When Sb on La's site in hexagonal La2O3 in P-3m1 (charge -2, on the O site with 4 La at 2.37 to 2.45 Å, atom: Sb with 3 O at 2.17 to 2.30 Å, part of the defect) is calculated with r²SCAN ΔSCF (remark: such values missed their lab check, which had only other elements), the Sb 3d core-level shift with respect to Sb_La in the +2 charge state is -2.19 eV, the initial-state component of the Sb 3d XPS chemical shift, referenced to antimony substituting for lanthanum in the +2 charge state is -1.88 eV and the final-state contribution to the Sb 3d core-level shift relative to Sb on the La site in charge state +2 is -0.31 eV.